Calculated properties

According to rev-vdW-DF2, CHCOH on Rh(111) has a smallest bond length between C of the adsorbate and Rh of the surface of 1.98 Å, a d_C–H of the adsorbed species of 1.10 Å, an intra-adsorbate C–C bond length of 1.41 Å, a d_C–O of the adsorbed species of 1.34 Å and a d_O–H of the adsorbed species of 0.98 Å.